First-principles data

r2SCAN+SOC predicts that a neutral vanadium-on-hafnium antisite (site 2 of 2) in rhombohedral VHf4C5 (R-3m) (30-atom cell, from the pure elements) (remark: doubtful: it includes the strain energy of another functional's geometry) has a formation energy of 1.77 eV.
r2SCAN gives a neutral Li vacancy in RbLiBr2 (Immm) (40-atom cell, from the pure elements) a formation energy of 4.42 eV.
MACE-MPA-0 (machine-learned potential) gives a neutral Ta vacancy (next to 12 Fe, 1 Mg and 3 Ta) in MgTa3Fe8 (P3m1) (36-atom cell, from the pure elements) a formation energy of 3.22 eV.
r2SCAN+SOC gives the neutral yttrium self-interstitial (Y_i) in rhombohedral Y2PTe (R-3m) (28-atom cell, from the pure elements) (remark: doubtful: it includes the strain energy of another functional's geometry) a formation energy of 5.00 eV.
mBEEF gives a neutral missing zinc atom (v_Zn) (next to 12 Zn) in cubic Zn7Rh (Fm-3m) (32-atom cell, Rh-rich) (remark: doubtful: it includes the strain energy of another functional's geometry) a formation energy of -0.40 eV.
mBEEF gives a neutral Pd interstitial in Y3PdZn3Si2 (P31m) (27-atom cell, from the pure elements) (remark: doubtful: it includes the strain energy of another functional's geometry) a formation energy of 1.13 eV.
HSE06 predicts that a neutral missing magnesium atom (v_Mg) (site 2 of 2) in rhombohedral Zn3Mg2SSe4 (R3m) (40-atom cell, from the pure elements) (remark: doubtful: it includes the strain energy of another functional's geometry) has a formation energy of 5.48 eV.
r2SCAN gives a neutral missing nickel atom (v_Ni) (11-fold site) in hexagonal Ni6HfSi4 (P-6m2) (33-atom cell, from the pure elements) a formation energy of 1.71 eV.